{"compound": "Na2MgSn", "space_group": "P63/mmc", "system": "+2% uniaxial strain along [0001]", "method": "MACE-MPA-0+D3(BJ) (machine-learned potential)", "E_strain [meV per atom]": 1.366, "longitudinal stress in uniaxial tension (+) or compression (−) [GPa]": 0.820}
{"compound": "orthorhombic IrCuF8", "space_group": "Imm2", "system": "-1.5% uniaxial strain along [100]", "method": "PET-OMat-S+D3(BJ) (machine-learned potential)", "E_strain [meV per atom]": 0.988, "longitudinal stress in uniaxial tension (+) or compression (−) [GPa]": -1.592}
{"compound": "tetragonal CdHg4S5", "space_group": "I-4m2", "system": "+4.5% uniaxial strain along [110]", "method": "PBE", "E_strain [meV per atom]": 4.252, "longitudinal stress in uniaxial tension (+) or compression (−) [GPa]": 1.224}
{"compound": "rhombohedral Sn2Pb3Si3", "space_group": "R3m", "system": "-1% biaxial strain in the (0001) plane", "method": "PET-MAD-S 1.6 (machine-learned potential)", "E_strain [meV per atom]": 1.673, "average in-plane stress (tensile positive) [GPa]": -0.893}
{"compound": "orthorhombic Sn2GeSiO8", "space_group": "Cmmm", "system": "+0.75% uniaxial strain along [010]", "method": "SevenNet-l3i5+D3(BJ) (machine-learned potential)", "E_strain [meV per atom]": 0.752, "longitudinal stress in uniaxial tension (+) or compression (−) [GPa]": 3.038}
{"compound": "W4Se7Te", "space_group": "Pm", "system": "+1.6% biaxial strain in the (001) plane", "method": "PET-OMat-S+D3(BJ) (machine-learned potential)", "E_strain [meV per atom]": 6.621, "average in-plane stress (tensile positive) [GPa]": 3.159}
{"compound": "Cs4PbCl6", "space_group": "R-3c", "system": "-0.8% biaxial strain in the (11-20) plane", "method": "PBE", "E_strain [meV per atom]": 0.575, "average in-plane stress (tensile positive) [GPa]": -0.185}
{"compound": "wurtzite gallium arsenide", "system": "+2.4% biaxial strain in the (0001) plane, other dimensions held", "method": "GFN1-xTB (tight binding)", "E_strain [meV per atom]": 11.15, "average in-plane stress (tensile positive) [GPa]": 2.920}
{"compound": "monoclinic Ga5AlN6", "space_group": "Cm", "system": "-3% biaxial strain in the (001) plane", "method": "PET-OMAD-S+D3(BJ) (machine-learned potential)", "E_strain [meV per atom]": 22.69, "average in-plane stress (tensile positive) [GPa]": -11.43}
{"compound": "monoclinic aluminum tantalate", "space_group": "C2/m", "system": "+1.5% biaxial strain in the (001) plane", "method": "PET-MAD-S 1.6+D3(BJ) (machine-learned potential)", "E_strain [meV per atom]": 6.451, "average in-plane stress (tensile positive) [GPa]": 5.743}
{"compound": "orthorhombic Na2PtO2", "space_group": "Immm", "system": "+2.4% biaxial strain in the (001) plane, other dimensions held", "method": "LDA", "E_strain [meV per atom]": 10.55, "average in-plane stress (tensile positive) [GPa]": 5.227}
{"compound": "SnSiGe2", "space_group": "P-4m2", "system": "+2.4% uniaxial strain along [001]", "method": "GFN1-xTB (tight binding)", "E_strain [meV per atom]": 2.617, "longitudinal stress in uniaxial tension (+) or compression (−) [GPa]": 1.404}
{"compound": "Sr3HfTi2O9", "space_group": "Cmmm", "system": "+2% biaxial strain in the (001) plane", "method": "MACE-MPA-0 (machine-learned potential)", "E_strain [meV per atom]": 10.62, "average in-plane stress (tensile positive) [GPa]": 6.281}
{"compound": "trigonal CdZnSeTe", "space_group": "P3m1", "system": "+0.8% uniaxial strain along [11-20]", "method": "Stillinger-Weber (force field)", "E_strain [meV per atom]": 0.337, "longitudinal stress in uniaxial tension (+) or compression (−) [GPa]": 0.491}
{"compound": "Sb2Te3", "space_group": "Pnma", "system": "+2% biaxial strain in the (100) plane", "method": "LDA", "E_strain [meV per atom]": 4.682, "average in-plane stress (tensile positive) [GPa]": 1.150}
{"compound": "orthorhombic Ga3AlP4", "space_group": "Amm2", "system": "-1.5% biaxial strain in the (001) plane", "method": "PBEsol", "E_strain [meV per atom]": 4.199, "average in-plane stress (tensile positive) [GPa]": -2.166}
{"compound": "Ga3Al2Sb5", "space_group": "R3m", "system": "+1.5% uniaxial strain along [11-20]", "method": "PBE", "E_strain [meV per atom]": 1.485, "longitudinal stress in uniaxial tension (+) or compression (−) [GPa]": 1.075}
{"compound": "orthorhombic barium metasilicate", "space_group": "Amm2", "system": "+1% biaxial strain in the (001) plane", "method": "rigid-ion Morse (force field)", "E_strain [meV per atom]": 2.077, "average in-plane stress (tensile positive) [GPa]": 2.450}
{"compound": "alpha-Si3N4", "space_group": "P31c", "system": "-1.6% biaxial strain in the (0001) plane", "method": "GFN1-xTB (tight binding)", "E_strain [meV per atom]": 6.470, "average in-plane stress (tensile positive) [GPa]": -5.702}
{"compound": "PdPtGeSi", "space_group": "Pm", "system": "+2% biaxial strain in the (001) plane", "method": "PET-OMAD-S (machine-learned potential)", "E_strain [meV per atom]": 7.990, "average in-plane stress (tensile positive) [GPa]": 4.097}
{"compound": "cubic Ca3PCl3", "space_group": "Pm-3m", "system": "+1.2% shear strain between [110] and [001]", "method": "revTPSS", "E_strain [meV per atom]": 0.251, "tangential stress [GPa]": 0.255}
{"compound": "tetragonal MgZnO2", "space_group": "P-4m2", "system": "+2% biaxial strain in the (001) plane", "method": "PBE", "E_strain [meV per atom]": 2.872, "average in-plane stress (tensile positive) [GPa]": 1.812}
{"compound": "cubic Al3InP4", "space_group": "P-43m", "system": "+0.5% uniaxial strain along [001]", "method": "PBEsol", "E_strain [meV per atom]": 0.120, "longitudinal stress in uniaxial tension (+) or compression (−) [GPa]": 0.381}
{"compound": "monoclinic Mg5ZnO6", "space_group": "C2/m", "system": "-2.4% biaxial strain in the (001) plane", "method": "PET-OMAD-S (machine-learned potential)", "E_strain [meV per atom]": 12.02, "average in-plane stress (tensile positive) [GPa]": -8.874}
{"compound": "monoclinic GeSiN2O", "space_group": "Cm", "system": "-1.5% biaxial strain in the (001) plane", "method": "PET-OMat-S (machine-learned potential)", "E_strain [meV per atom]": 5.103, "average in-plane stress (tensile positive) [GPa]": -4.141}
{"compound": "tetragonal perovskite BTO", "system": "-1% uniaxial strain along [100]", "method": "r2SCAN", "E_strain [meV per atom]": 0.993, "longitudinal stress in uniaxial tension (+) or compression (−) [GPa]": -2.360}
{"compound": "CoNi3Si8", "space_group": "Pmmm", "system": "+1.12% shear strain between [001] and [100]", "method": "PET-OMat-S (machine-learned potential)", "E_strain [meV per atom]": 0.183, "tangential stress [GPa]": 0.343}
{"compound": "α-aluminum arsenate", "system": "-1.6% uniaxial strain along [0001]", "method": "PET-OMat-S (machine-learned potential)", "E_strain [meV per atom]": 0.813, "longitudinal stress in uniaxial tension (+) or compression (−) [GPa]": -1.138}
{"compound": "MnFeNi2", "space_group": "Imm2", "system": "+1.5% biaxial strain in the (001) plane, other dimensions held", "method": "MEAM (force field)", "E_strain [meV per atom]": 5.758, "average in-plane stress (tensile positive) [GPa]": 5.122}
{"compound": "WCo2Ni2Si7", "space_group": "R3m", "system": "+0.5% biaxial strain in the (0001) plane", "method": "GFN1-xTB (tight binding)", "remark": "doubtful: it relaxed to a cell whose proportions differ from the given one's by over 8%", "E_strain [meV per atom]": 0.452, "average in-plane stress (tensile positive) [GPa]": 0.830}
{"compound": "tetragonal silver zinc tin sulfide", "space_group": "I-42m", "system": "-0.75% biaxial strain in the (110) plane", "method": "PBEsol", "E_strain [meV per atom]": 0.855, "average in-plane stress (tensile positive) [GPa]": -0.763}
{"compound": "PdAuSn8", "space_group": "C222", "system": "-1.6% uniaxial strain along [010]", "method": "MACE-MPA-0 (machine-learned potential)", "E_strain [meV per atom]": 0.862, "longitudinal stress in uniaxial tension (+) or compression (−) [GPa]": -0.679}